Calculated properties

compound, case, theory, remark, result
bare copper(111), "methoxo(methyl)bis(methylcyclopentadienyl)hafnium adsorbed on a full inhibitor layer of aniline (bound by aniline → C6H6N* + ½ H2; 5.4 per nm²), less one molecule per cell,, 1.48 nm² surface unit cell", r2SCAN+rVV10, -, "shortest H–C distance between the molecule and an inhibitor (H in the molecule, C in the inhibitor) 2.57 Å; precursor Hf height relative to the top of the undisturbed layer (highest heavy atom) 4.1 Å; total Bader charge of the adsorbed molecule 0.00 e"
bare molybdenum(110), "bis(ethylcyclopentadienyl)ruthenium adsorbed on a full inhibitor layer of butylphosphonic acid (bound by BuPO3H2 → PC4H10O3* + ½ H2; 5.9 per nm²), 1.54 nm² surface unit cell", r2SCAN+rVV10, -, "shortest H–C distance between the molecule and an inhibitor (H in the molecule, C in the inhibitor) 2.70 Å; precursor Ru height relative to the top of the undisturbed layer (highest heavy atom) 3.6 Å; total Bader charge of the adsorbed molecule 0.01 e"
bare tungsten(110), "bis(ethylbenzene)molybdenum adsorbed on a full inhibitor layer of butylphosphonic acid (bound by BuPO3H2 → PC4H10O3* + ½ H2; 5.4 per nm²), less one molecule per cell,, 1.48 nm² surface unit cell", r2SCAN+rVV10, the reference layer relaxed to a lower form, "shortest H–C distance between the molecule and an inhibitor (H in the molecule, C in the inhibitor) 2.65 Å; precursor Mo height relative to the top of the undisturbed layer (highest heavy atom) 3.0 Å; total Bader charge of the adsorbed molecule 0.01 e"